Computed values

With r2SCAN, we obtain for Li2Ga22Ge3 [P1] (middle pair) (remark: doubtful: it includes the strain energy of another functional's geometry) a binding energy Eb of the defect pair (negative for attraction) of -0.883 eV.
Calculations on a neutral V_In center in tetragonal Sc₄Ru₃In [P4/mmm, No. 123] (32-atom supercell) with PBEsol yield a density of states N(E) averaged over approximately EF ± 0.4 eV of 0.569 states/eV per atom.
With HSE06, we obtain for RbMgIrCl6 [P312] (remark: doubtful) an electron effective mass of 4.60 m₀.
With r2SCAN, we obtain for the (001) surface of Ti4NiAl7 [Immm] (6.0 Å film) a WF of 4.36 eV.
With r2SCAN, we obtain for a neutral V_Sc center (site 1 of 3) in monoclinic Sc₅GaN₆ [C2/m, No. 12] (36-atom supercell) (remark: doubtful: the moment doesn't fit the electron count, so bands are partly filled on this k-mesh) a net magnetic moment of the simulation cell (spin only) of 1.155 μ_B and a maximum local spin moment of 0.184 μ_B.
Calculations on a neutral Al-on-Ni antisite (next to 6 Al and 4 Ni) in CaNi5Al7 [Imm2] (26-atom cell, from the pure elements) with PET-OMat-S (machine-learned potential) yield a formation energy E_f of -0.07 eV.
With r2SCAN, we obtain for a Hg_Li center in rhombohedral LiLuC₂O₆ [R-3, No. 148] (1/4 substitution) a calculated widest band gap in the vicinity of the Fermi level of 2.131 eV and a calculated E_LUMO − E_HOMO of 0.630 eV.
Calculations on the (11-20) rhombohedral RbCrF₆ surface [R-3, No. 148] (film thickness 11.3 Å) with PBEsol yield a maximum local spin moment of 0.893 μ_B.